Measurements on Na3Li2AlSi2O8 (Cmce) find a density of 2.666 g/cm³ (orthorhombic, powder, X-ray density). Within r2SCAN, Na3Li2AlSi2O8 (Cmce) is found to have an energy above hull of 4 meV/atom, a cohesive energy of 5.32 eV/atom and a density of 2.68 g/cm³.
Within r2SCAN, AgMgPO4 (P-1) is found to have an energy above hull of 0.0 meV/atom, a cohesive energy of 5.01 eV/atom and a density of 4.64 g/cm³.